DFT results

r²SCAN+U gives NaUF₆ (space group Fm-3m, #225) a shortest U–F bond length of 2.08 Å and a shortest Na–F bond length of 2.28 Å.